PBEsol+D3 gives the (100) face of tetragonal In2CdGeAs4 [I-42m] (6.0 Å thin film) an E_vac − E_VBM of 4.8 eV. HSE12s+SOC gives the (11-20) surface of Zn4S3Te [R3m] (5.9 Å film) an E_vac − E_VBM of 6.1 eV. HISS+SOC gives the (100) face of tetragonal Sn2ZnBeAs4 [I-4] (5.7 Å thin film) an E_vac − E_VBM of 5.0 eV. hybrid DFT (HSE06) predicts that the (001) surface of TaO2 [P21/c] (10.1 Å film) has an E_vac − E_VBM of 4.8 eV. LAK gives the (0001) face of corundum-type indium(III) oxide (7.3 Å thin film) an E_vac − E_VBM of 6.6 eV. In the lab, In2O3 (Ia-3) shows an ionisation energy of 8.15 eV. DFT (PBEsol) predicts that the (100) face of tetragonal ordered ZnS0.8Se0.2 [I-4m2] (5.7 Å thin film) has an E_vac − E_VBM of 5.8 eV. DFT (PBEsol) predicts that a (010) thin film of ordered Ga0.5Al0.5N (approx. thickness 8 Å, B instead of the outermost Ga) has an E_vac − E_VBM of 5.2 eV. HSE06+D3(BJ) gives a sheet of TiS2 [C2/m] (2 layers) (remark: doubtful: this k-mesh is coarse for a metal) an E_vac − E_VBM of 6.3 eV. DFT (r2SCAN) gives the (11-20) face of rhombohedral Pb4SSe2Te [R3m] (10.8 Å thin film) an E_vac − E_VBM of 4.8 eV. rVV10 gives a sheet of TeSe2 [R-3m] (5 layers) an E_vac − E_VBM of 5.6 eV. HSEsol+SOC predicts that a (101) thin film of Sr2Sb2Te (slab thickness of about 12 Å, indexed in the ordered cell, Sb atoms nearest the surface replaced with As) has an E_vac − E_VBM of 2.8 eV. HISS+SOC predicts that the (11-20) face of trigonal BeSrSbH [P3m1] (12.6 Å thin film) has an E_vac − E_VBM of 4.6 eV. HISS gives the (001) face of monoclinic TcKO3 [P2_1/m] (6.5 Å thin film) an E_vac − E_VBM of 5.5 eV. hybrid DFT (HSE06) gives the (100) face of tetragonal rubidium calcium fluoride [P4/mbm] (12.5 Å thin film) an E_vac − E_VBM of 8.7 eV. mTASK gives the (010) face of imiterite (HgAg2S2) (7.9 Å thin film) an E_vac − E_VBM of 5.2 eV. r2SCAN+D4 gives the (110) face of tetragonal ordered Sr0.8Ca0.2Te [I4/mmm] (6.6 Å thin film) an E_vac − E_VBM of 4.9 eV. HISS gives the (110) face of cubic VKCl6 [F-43m] (6.8 Å thin film) an E_vac − E_VBM of 8.6 eV. DFT-LDA gives the (100) face of tetragonal SnZrO4 [I-4m2] (7.9 Å thin film) an E_vac − E_VBM of 7.1 eV. PBE0@PBE predicts that the (11-20) face of rhombohedral InNaSe2 [R-3m] (6.0 Å thin film) has an E_vac − E_VBM of 5.7 eV. r2SCAN+SOC gives the (11-20) face of hexagonal BiZnFr [P-6m2] (11.7 Å thin film) an E_vac − E_VBM of 3.2 eV. rVV10 predicts that the (100) surface of Cu2O [Cmcm] (7.4 Å film) has an E_vac − E_VBM of 5.5 eV. Experiment gives Cu2O (Pn-3m) an ionisation energy of 5.4 eV. HISS predicts that a two-dimensional crystal of Pt2MnSe6 has an E_vac − E_VBM of 6.0 eV. hybrid DFT (HSE06) predicts that the (100) surface of CdZn2STe2 [I-4m2] (4.2 Å film) has an E_vac − E_VBM of 5.6 eV. DFT (r2SCAN) gives the (010) face of monoclinic Cd3Se2Te [Cc] (11.4 Å thin film) an E_vac − E_VBM of 5.8 eV. mTASK gives a two-dimensional crystal of niobium oxide dibromide an E_vac − E_VBM of 5.9 eV. vdW-DF gives the (100) surface of KIO2F2 [Pca21] (12.4 Å film) an E_vac − E_VBM of 6.0 eV. r2SCAN+rVV10 gives the (110) face of monoclinic NiY2F8 [C2/m] (11.0 Å thin film) an E_vac − E_VBM of 5.4 eV. DFT (PBEsol) predicts that the (010) surface of Mg2Zn3S4Se [Cm] (5.9 Å film) has an E_vac − E_VBM of 6.0 eV. r2SCAN+rVV10 gives a sheet of ZrSn2S2Se4 [C2/m] (2 layers) an E_vac − E_VBM of 6.2 eV. SCAN+rVV10 gives a two-dimensional crystal of monoclinic Zr2Hf2S5Te3 [Pm] (1-layer) an E_vac − E_VBM of 5.2 eV. HSEsol gives the (010) face of monoclinic KHO [P2_1/c] (5.9 Å thin film) an E_vac − E_VBM of 4.9 eV. hybrid DFT (HSE06) predicts that the (100) face of orthorhombic hafnia [Pmn2_1] (3.4 Å thin film) has an E_vac − E_VBM of 8.3 eV.